Computed values

Q: What does r²SCAN+rVV10 give for the (105) surface plane of CaBe2As2 in I4/mmm?
A: The surface energy is 0.7 J/m2.

Q: What does r2SCAN give for the (01-12) surface plane of CsNO2 in P3_121 (remark: perhaps lowered by a distortion)?
A: The surface energy is 0.1 J/m2.

Task: estimate the r²SCAN+rVV10 result for the (101) surface of Y2MgTe4 in Pnma.
Answer: surface energy 0.6 J/m2

Q: What does r2SCAN give for the (01-13) surface plane of Sc4Al2N3 in P-3m1?
A: The surface energy is 1.1 J/m2.

Task: estimate the r2SCAN result for the (0001) surface plane of NaTi2N3 in P-3m1.
Answer: surface energy 1.3 J/m2

Task: estimate the r2SCAN result for the (100) surface of CeZr2N4 in Pnma.
Answer: surface energy 1.6 J/m2

Task: estimate the r2SCAN result for the (10-2) surface of BiTa3O9 in P21/m.
Answer: surface energy 0.7 J/m2

Task: estimate the r²SCAN+rVV10 result for the (210) surface plane of ordered AgGaTe1.5Se0.5 in C2.
Answer: surface energy 0.5 J/m2

Q: What does r²SCAN+rVV10 give for the (11-2) surface of Sr2CaWO6 in P21/c?
A: The surface energy is 1.3 J/m2.

Task: estimate the r2SCAN result for the (201) surface plane of V2MnB2 in P4/mbm (no spin).
Answer: surface energy 3.5 J/m2

Task: estimate the r2SCAN result for the (211) surface plane of Ti4AgGa7Al4 in P4/mmm.
Answer: surface energy 1.2 J/m2

Task: estimate the r2SCAN result for the (11-3) surface plane of Ni5Si4 in P2_1/m (no spin).
Answer: surface energy 1.9 J/m2

Q: What does r2SCAN give for the (102) surface plane of ordered CdSn0.5Si0.5P2 in I-4?
A: The surface energy is 0.8 J/m2.

Q: What does r²SCAN+rVV10 give for the (10-2) surface plane of SnO2 in P2_1/c?
A: The surface energy is 1.8 J/m2.

Task: estimate the r2SCAN result for the (11-20) surface of PbCoMnF6 in P312.
Answer: surface energy 0.5 J/m2

Task: estimate the r2SCAN result for the (010) surface plane of ZnBeScAlO5 in Pc.
Answer: surface energy 1.2 J/m2